DFT results

Q: What does r2SCAN+U shifted to the HSE06 gap give for monoclinic Ca2LaMoO6 in P2_1/c?
A: The calculated excess of the optical onset over the energy gap is 0.58 eV, the photon energy at which the direct absorption coefficient reaches 10 μm⁻¹ is 2.06 eV, the direct contribution to the absorption coefficient at 589 nm is 8.8 per μm and the ideal solar cell efficiency for a 0.5 μm thick absorber with direct absorption only is 8.5 %.

Task: estimate the r2SCAN shifted to the HSE06 gap with spin–orbit coupling result for δ-rubidium triiodoplumbate.
Answer: calculated excess of the optical onset over the energy gap 0.06 eV, photon energy at which the direct absorption coefficient reaches 10 μm⁻¹ 2.92 eV, direct contribution to the absorption coefficient at 589 nm 0.00 per μm and ideal solar cell efficiency for a 0.5 μm thick absorber with direct absorption only 12.0 %

Task: estimate the r2SCAN shifted to the HSE06 gap result for triclinic Ba4ZnPu3O12 in P-1.
Answer: calculated excess of the optical onset over the energy gap 0.00 eV, photon energy at which the direct absorption coefficient reaches 10 μm⁻¹ 2.93 eV, direct contribution to the absorption coefficient at 589 nm 0.00 per μm and ideal solar cell efficiency for a 0.5 μm thick absorber with direct absorption only 9.4 %

Task: estimate the r2SCAN+rVV10 shifted to the HSE06 gap result for Sr5Bi3N in I4/mcm.
Answer: calculated excess of the optical onset over the energy gap 0.01 eV, photon energy at which the direct absorption coefficient reaches 10 μm⁻¹ 1.53 eV, direct contribution to the absorption coefficient at 589 nm 7.5 per μm and ideal solar cell efficiency for a 0.5 μm thick absorber with direct absorption only 32.1 %